Simulation summary

reaction of [Cu(H$_{2}$O)$_{6}$]²⁺ with C$_{4}$H$_{4}$O$_{4}$²⁻ in water to give [Cu(C$_{4}$H$_{4}$O$_{4}$)(H$_{2}$O)$_{5}$] and H$_{2}$O, ligand, in any protonation state: succinate | ωB97M-V/C-PCM//B3LYP-D4 with no outer waters (remark: the same calculation in ωB97M-V/SMD missed its lab check) | common logarithm of the equilibrium binding constant at 25 °C 24.1
rearranged form of bare C54-TiSi2(001), after adsorbing 3.8 H per nm², 1.57 nm^2 surface supercell | r²SCAN+rVV10 (remark: from a provisional projection) | mean ICOHP of the intact back bonds to Si, Ti before the modification (surface Si bonded to 1 H of the added atoms) -2.79 eV | mean ICOHP of the intact back bonds to Si, Ti after the modification (surface Si bonded to 1 H of the added atoms) -2.63 eV
SiH3(NMe2) adsorbed on bare RuAl(110), coverage 1.00 per nm², intact | rev-vdW-DF2 (remark: at best metastable, as a reacted form is lower in r2SCAN+rVV10) | shortest bond from adsorbate N to surface Ru 2.32 Å
gaseous Se(NiPr2)2 | PBE0-D3(BJ) | minimum Se-N distance from the central atom to a ligand 1.808 Å | longest selenium-nitrogen distance from centre to ligand 1.834 Å | IAO charge on the central Se 0.43 e | net Bader charge on the Se center 0.76 e
the reaction Sc(CH3)I2* + H* → ScI2* + CH4* on Al/Sc-terminated Al3Sc(111) | optB88-vdW//rev-vdW-DF2 (remark: the same calculation in rev-vdW-DF2 missed its lab check; the saddle is only one stage's, and another may be higher; DFT didn't follow the whole path) | activation energy relative to the separately adsorbed reactants 0.88 eV
silicon adatom on a free-standing trigonal-prismatic (2H) MoS$_{2}$ monolayer | r²SCAN+rVV10 (remark: such values missed their lab check) | (+1/+2) thermodynamic transition level above the valence band edge 0.19 eV | (+1/+2) thermodynamic transition level below the conduction band edge 1.58 eV | Fermi-level position of the +2/+1 charge-state transition, with the vacuum level as zero -5.97 eV | (0/+1) thermodynamic transition level above the valence band edge 0.93 eV | (0/+1) thermodynamic transition level below the conduction band edge 0.84 eV | Fermi-level position of the +1/0 charge-state transition, with the vacuum level as zero -5.23 eV
the intermediate in the aqueous cleavage of the Ge-H bond of GeH(SiH3)(OH)-H (a cluster model of SiGe) by HF2⁻, 3 further explicit waters, etchant at 1 mol/L, associative path; at this point: adduct | ωB97M-V/SMD//B3LYP-D4 | WBI of the Ge–H bond to the leaving group 0.94 | IAO partial charge of the central Ge 0.66 e | q$_{IAO}$(leaving H) -0.10 e | Wiberg bond index (WBI) for the new Ge-F bond 0.25
Zr6CoAs2 in P-62m, r2SCAN structure | PBEsol + Boltzmann transport with a constant mean free path (remark: the same calculation in r2SCAN missed its lab check; so anisotropic that a polycrystal's value can lie far from the mean) | 295 K ordinary Hall coeff. (low field, B along a, − for electrons, + for holes) -0.067 ×10⁻¹⁰ m³/C | ordinary Hall resistivity per unit field ρ$_{H}$/B at 295 K for weak B along c (negative for electron-like conduction) 7.91 ×10⁻¹⁰ m³/C | ordinary Hall coefficient R$_{0}$ in the weak-field limit at 295 K, averaged over directions (negative for electron-like carriers) 2.59 ×10⁻¹⁰ m³/C
Hf monomer on Hf(0001) | r²SCAN+rVV10 (remark: this method missed its lab check on barriers; the slab's magnetism may be an artefact) | lowest-barrier direction's hop activation energy 0.082 eV
amorphous In-Ga-Zn oxide (In:Ga:Zn = 1:1:2), O atom (neighbours Zn at 1.87 Å (which has 4 O), Zn at 1.92 Å (4 O), In at 2.12 Å (5 O); 3.22 Å from the defect) at an O vacancy (charge +2; the missing O was bonded to 1 In, 1 Ga and 2 Zn; nearest metals Zn at 2.4 Å, Zn at 2.4 Å, Ga at 2.6 Å, Zn at 3.3 Å and Ga at 3.4 Å) | LAK on r²SCAN geometries (remark: such values missed their lab check; a learned potential made the glass; includes a lasting rearrangement of the glass) | oxygen-17 quadrupolar coupling C_Q -2.20 MHz | quadrupolar asymmetry parameter η$_{Q}$ 0.69
β-Si3N4 in P63/m, Hf on Si's site next to Mg on Si's site, charge -1, C1 but nearly Cs symmetry, local vibrational mode: the 2nd highest of 2, mostly of atoms other than the defect's Mg | RPBE at r²SCAN's lattice | harmonic vibrational frequency 1190 cm⁻¹
polar orthorhombic (Pca21) Hf$_{0.5}$Zr$_{0.5}$O$_{2}$ with La on 12.5% of the cation sites and compensating vacancies on 3.12% of the O sites, (111)-oriented film, ε = +2% (biaxial), one Hf$_{14}$Zr$_{14}$La$_{4}$O$_{62}$ special quasirandom structure, monodomain, x1 along the long cell axis, x3 along P referenced to fluorite | DFT (LDA) (remark: not checked against measurements; the polar phase is strongly distorted) | piezoelectric stress coefficient e$_{33}$ -0.37 C/m² | piezoelectric stress coefficient e$_{31}$ -1.07 C/m² | piezoelectric stress coefficient e$_{32}$ -1.17 C/m² | piezoelectric stress coefficient e$_{15}$ -0.07 C/m² | piezoelectric stress coefficient e$_{24}$ 0.77 C/m²
TiSi in Pnma, free-standing 0.54 nm thick (010) film, 3 atomic layers, 300 K, current along [001] | PBEsol on rescaled r²SCAN geometries (remark: not checked against measurements) | Sharvin conductance per unit width with E$_{F}$ shifted by -0.2 eV 3.22 G₀/nm | Sharvin conductance per unit width with E$_{F}$ shifted by -0.1 eV 2.60 G₀/nm | Sharvin conductance per unit width with E$_{F}$ shifted by +0.1 eV 2.77 G₀/nm | Sharvin conductance per unit width with E$_{F}$ shifted by +0.2 eV 1.69 G₀/nm
amorphous Si2N2O with 1.7 NH2, 3.4 OH and 3.4 NH per nm², band of the symmetric Si-N stretch of NH bonded to two Si (one mode per cell), 1.2 nm² cell | DFT-PBEsol (remark: not checked against measurements; one small patch, and a learned potential made the glass; less sure, as it couples to atoms that were held) | I$_{IR}$ per cell (E ⊥ surface) 9.2 km/mol
Mo self-diffusion along the Σ9 (114)[1-10] symmetric tilt grain boundary in bcc Mo | RPBE (remark: the same calculation in r2SCAN missed its lab check) | sum of migration energy along [1$\bar{1}$0] and any defect formation energy 1.91 eV | sum of migration energy along [22$\bar{1}$] and any defect formation energy 2.25 eV | change in diffusion activation energy from bulk to boundary (direction of lowest activation energy) -2.04 eV
regular Zn-O bond near the a-SiO$_{2}$/a-InGaZnO$_{4}$ interface, 0.6 Å into the amorphous SiO2 from interface 1, total charge 0, reaction: Zn-O + H2O → Zn-OH + H-O | r²SCAN+rVV10 (remark: one path at one site in one model; the bonds that change differ from those named; not checked against measurements) | barrier for the forward reaction 1.93 eV | reverse reaction barrier 0.27 eV | reaction energy ΔE$_{r}$ (E$_{FS}$ − E$_{IS}$) 1.66 eV
Si(100)-(2×1), with one OH and one H on each dimer, and every OH on the same side of the row, C atom (in C5H9N2, which has no bond to the surface; bonded to 3 H and N; C-N 1.46 Å) of reacted 1,3-dimethylimidazol-2-ylidene (turned into C5H9N2 (with H from the slab, with no bond to the surface)), coverage 0.85 per nm² | PBEsol ΔSCF on r²SCAN+rVV10 geometries (remark: not checked against measurements; other products may be lower) | core-level C 1s binding-energy shift (relative to C bonded to 3 H and N in gaseous IMe) -0.41 eV
Ni2In3 in P-3m1, r2SCAN structure | hybrid DFT (HSE06) | ⟨v$_{F}$⟩ 10.1 ×10⁵ m/s
the gas-phase ion-pair formation e⁻ + Mo(C4H6) → Mo⁻ + 1,3-C4H6⁺ + e⁻, ligand: butadiene | CCSD(T)//ωB97X-D3(BJ) (remark: not checked against measurements; some of this molecule's thresholds have a large triples correction; a ground state's spin is unsure) | reaction threshold energy from thermochemistry at 0 K 9.49 eV
melt-quenched amorphous InGaZnO$_{4}$ (quench rate 270 K/ps), Ga atom (bonded to 4 O at 1.78 to 1.87 Å), pristine, quenched model 2 | r²SCAN with semicore states (remark: such values missed their lab check; a learned potential made the glass; the sign means little, as η is near 1) | quadrupole interaction constant C_Q of the ⁷¹Ga nucleus -18.9 MHz
dissociation of adsorbed SiCH3 into adsorbed CH3 and an adsorbed Si atom on Si-terminated CoSi2(111) | optB88-vdW//rev-vdW-DF2 (remark: the same calculation in rev-vdW-DF2 missed its lab check) | E$_{TS}$ − E$_{IS}$, with the adsorbed reactant as initial state 1.44 eV
reaction Si(SiH$_{3}$)$_{2}$F-SiH$_{3}$ + OH⁻ (Si-Si cleavage, aqueous, Si cluster model), plus 3 explicit H2O, etchant conc. 1 M, proceeding associatively | r²SCAN-D4/SMD//B3LYP-D4 (remark: this method missed its lab check; the change with temperature is unreliable; rough, as its top isn't a saddle) | log10 of the reaction rate per bond in 1/s from the Eyring equation at 80 °C with 1 M etchant 8.7
hydroxylated α-Al$_{2}$O$_{3}$(0001) surface (15.3 bridging OH/nm²), etch step *Al + *OH + HF(g) + NH3(g) → *Al-F + H2O(g) + NH3(g) (HF turning OH into H2O, with NH3 as the proton's relay), 1.37 nm^2 surface supercell | transition-state theory on r²SCAN+rVV10 (remark: not checked against measurements; a lower path may exist; a surface atom is also pulled from its site; the products lie above the transition state) | log10 of the rate constant (s⁻¹) from the adsorbed state at 25 °C -16.5 | log10 of the rate constant (s⁻¹) from the adsorbed state at 250 °C -4.5 | log10 of the rate constant (s⁻¹) from the adsorbed state at 600 °C 1.9
PdSi in Pnma, Pd-rich by 0.2 at.% | r²SCAN + transition-state theory with r²SCAN vibrations (remark: this method missed its lab check on diffusion in compounds; a lower path may exist) | activation energy for net-transport (non-tracer) diffusion of whole formula units along the c axis at 300 °C 1.28 eV | base-10 logarithm of the formula-unit diffusion coefficient for net, non-tracer transport parallel to c, in cm²/s, at 100 °C -23.1 | base-10 logarithm of the formula-unit diffusion coefficient for net, non-tracer transport parallel to c, in cm²/s, at 300 °C -17.1 | base-10 logarithm of the formula-unit diffusion coefficient for net, non-tracer transport parallel to c, in cm²/s, at 400 °C -15.4 | pre-exponential term of the formula-unit diffusion coefficient for net transport in the c direction (not a tracer diffusivity) 2e-06 cm²/s | diffusional activation volume, net transport of stoichiometric formula units rather than tracer, c direction -0.59 atomic volumes